Calculated properties

1. amorphous HfO2 with 6.7 OH per nm², tetrakis(dimethylamido)hafnium adsorbed on a full inhibitor layer of butyl(dimethylamino)dimethylsilane (bound by SiMe2(nBu)(NMe2) + H* → SiC6H15* + C2H7N; 2.5 per nm²), less one molecule per cell,, 1.19 nm² cell: rev-vdW-DF2//r2SCAN+rVV10 (remark: not checked against measurements; includes a rearrangement of the surface; one patch of a glass that a learned potential made) molecular adsorption energy (negative if bound) -0.41 eV